Simulation summary

| compound | symmetry | system | method | remark | result |
|---|---|---|---|---|---|
| CuTa$_{2}$O$_{6}$ (copper(II) tantalate) | Immm | Li atom occupying a Cu lattice site (site 2 of 2), site fraction 1/4 | HSE06 | - | calculated HOMO-LUMO gap 1.718 eV; total spin moment per cell 2 Bohr magnetons; max. atomic spin moment m$_{s}$ 0.757 Bohr magnetons |
| CdHg$_{4}$Zn$_{3}$Te$_{8}$ | Cm | Ga atom occupying a Hg lattice site (site 1 of 4), site fraction 1/12 | r2SCAN+rVV10 | - | calculated HOMO-LUMO gap 0.000 eV |
| ScBi2S4Br | C2/m | Te substituting for Br, 1 in 6 | HSE12s | - | calculated HOMO-LUMO gap 1.113 eV; total spin moment per cell 1 Bohr magnetons; max. atomic spin moment m$_{s}$ 0.621 Bohr magnetons |
| SbTe | P$\bar{3}$m1 | Cr atom occupying a Sb lattice site (site 3 of 3), site fraction 1/18 | r2SCAN | doubtful: the moment doesn't fit the electron count, so bands are partly filled on this k-mesh | calculated HOMO-LUMO gap 0.000 eV |